Simulation summary

DFT (r2SCAN) gives vanadium cobalt boride (VCoB2) in Pnma a volume of 8.5 Å³ per atom.
DFT (r2SCAN) predicts that AcF3 in Pmmn has a volume of 13.7 Å³ per atom.
DFT (r2SCAN) predicts that intermetallic Zr3Nb2AlSn3 in P63/mcm has a formation energy of -0.54 eV per atom.
a calculation of effective masses (r²SCAN on HSE06's structure, without spin-orbit coupling) predicts that sodium calcium gold antimonide (Na2Ca3AuSb3) in Amm2 has a hole mass in the lightest direction of 0.13 mₑ, a hole mass in the heaviest direction of 1.53 mₑ, a holes' distance to the next band at their edge of 0.16 eV, an electrons' least distance to the next band, among the states near their edge of 0.33 eV, a holes' least distance to the next band, among the states near their edge of 0.08 eV and a mean mass of the heavier carrier in r2SCAN of 0.32 mₑ.
r²SCAN+rVV10 gives anti-Ruddlesden-Popper Sr4P2O in I4/mmm a binding energy of a hydrogen-like donor of 5.80 meV, an orbital radius of a hydrogen-like donor of 37.7 Å and a static permittivity that screens a point charge of 32.1.
DFT (r2SCAN) gives CaCN2 in I4/mcm a magnetic moment of 0.00 μB per atom.
r²SCAN+rVV10 gives lithium fluoride (Li7F) in R-3m a volume of 17.0 Å³ per atom.
DFT (r2SCAN) gives zinc phosphide (ZnP4) in P41212 an electron effective mass of 1.49 electron masses.